Calculated properties

Calculations on Nb in place of one Si atom 5.4 Å below the Si-terminated C49-TiSi2(021) surface (axes a < c < b) with r2SCAN+rVV10 on rescaled rev-vdW-DF2 geometries (remark: the same calculation in rev-vdW-DF2 missed its lab check on pure metals; the real surface would probably be partly covered by its own adatoms) yield a substitution energy of Nb for Si relative to bulk Nb and bulk Si of 1.21 eV.
Calculations on the band of the Hf-Cl stretch of Cl bonded to Hf (the higher in wavenumber of 2 such; one mode per cell) at the reacting site before the step O-H* + O-HfCl3* → (O)2HfCl2* + HCl (earlier: HfCl4 binds at O-H and loses Cl as HCl; one surface proton had also moved) on hydroxylated (001)-oriented monoclinic HfO<sub>2</sub> surface with 7.6 × 10¹⁴ bridging OH/cm² (cell covering 1.1 square nanometres) with rev-vdW-DF2 yield a bond length averaged over the stretching bonds of 2.380 angstrom.